Calculated properties

Formula & Theory & Remark & Conduction band minimum relative to the vacuum level [eV] \\
\hline
amorphous SiO2 with 4.1 F per nm² & HSE06//r2SCAN+rVV10 & one small patch, and a learned potential made the glass; the surface is metastable, as it has a lower form; a thin slab's edges, which may be those of its other face & -2.16 \\